DFT results

PBE0-D3(BJ) predicts that gaseous ZrCpBr3 has a shortest centre–ligand Zr–C bond length of 2.481 angstrom, an upper end of the range of central Zr to ligand C distances of 2.490 angstrom, a Zr-Br internuclear separation (center-ligand) of 2.505 angstrom, a partial charge on the central Zr from IAO population analysis of 1.15 e and a QTAIM charge on the central Zr of 2.17 e.